H-passivated Si(100)-(2×1), each dimer atom bonded to one H, reaction Si-H* + Si(nPr)(OMe)3 → Si-Si(nPr)(OMe)2* + MeOH (ligand exchange on a hydrogen-ended surface), 1.18 nm² cell / r2SCAN+rVV10 / product-state bond length of the newly formed Si–Si bond: 2.36 Å